- AlTi₂C (P6₃/mmc), He bound to the Ti vacancy, He–Ti coordination number 3, V_Ti rearranged to V_Al + Al_Ti: DFT-r2SCAN partial charge on helium from Bader analysis -0.09 e, volume of the He atom's Bader basin 6.9 Å^3
- TiSi₂O₆ (amorphous), one He atom, at one cell's bottleneck, in a ring of 2 Ti, 4 Si and 6 O atoms, centred 2 Å from the nearest atom of the undisturbed glass, closest contact He to O 2.32 Å, at the transition state: r²SCAN+rVV10 (remark: a learned potential made the glass) atoms-in-molecules (AIM) charge on helium -0.02 e, displacement of the most displaced atom of the amorphous host 0.35 Å, ΔE_strain of the amorphous host 0.09 eV
- MgSiO₃ (amorphous), one He atom, at one cell's bottleneck, in a ring of 2 Mg, 3 Si and 5 O atoms, centred 1.75 Å from the nearest atom of the undisturbed glass, closest contact He to O 2.10 Å, at the transition state: r²SCAN+rVV10 (remark: a learned potential made the glass) atoms-in-molecules (AIM) charge on helium -0.05 e, displacement of the most displaced atom of the amorphous host 0.37 Å, ΔE_strain of the amorphous host 0.26 eV
- amorphous Y2O3, one He atom, at one cell's lowest site, centred 2.35 Å from the nearest atom of the undisturbed glass, closest contact He to Y 2.45 Å, at rest: r²SCAN+rVV10 (remark: a learned potential made the glass) atoms-in-molecules (AIM) charge on helium -0.04 e, displacement of the most displaced atom of the amorphous host 0.15 Å, ΔE_strain of the amorphous host 0.03 eV
- amorphous GeSe2, one He atom, at one cell's bottleneck, in a ring of 10 Ge and 10 Se atoms, centred 2.5 Å from the nearest atom of the undisturbed glass, closest contact He to Se 2.70 Å, at the transition state: r²SCAN+rVV10 (remark: a learned potential made the glass) atoms-in-molecules (AIM) charge on helium -0.03 e, displacement of the most displaced atom of the amorphous host 0.26 Å, ΔE_strain of the amorphous host 0.06 eV